Formula; Symmetry; Case; Theory; Remark; Result
rhombohedral Nb2Ru3Co; #166; -; r2SCAN meta-GGA; without LO-TO splitting; highest phonon wavenumber at q = 0 (without LO–TO splitting) 313 cm^-1
orthorhombic Mg4HgSe2Te3; #44; -; MACE-MPA-0 (machine-learned potential); -; volume per atom 31.9 A^3/atom
Cu3AsS4; P-43m; +2.4% biaxial strain in the (001) plane, other dimensions held; rMS-RPBEl; -; "density of states within about 0.2 eV of the Fermi energy 0.383 states/eV per atom; strain energy per atom 8.417 meV per atom; direction-averaged in-plane stress σ_ip (positive for tension) 3.616 GPa"
monoclinic SrKTlO2; #12; -; r²SCAN+D3(BJ); -; conduction-band effective mass 0.64 mₑ